{"compound": "H3Si-OH + COF2 (exchange)", "method": "MP2 (PySCF)", "reaction energy [eV]": -0.793}
{"compound": "pathway for SiH(OH) insertion into the H3Si-OH bond", "method": "CCSD(T) at the basis limit", "binding energy of the complex [kJ/mol]": 30.83, "insertion barrier [kJ/mol]": -4.42, "reaction energy [kJ/mol]": -192.13}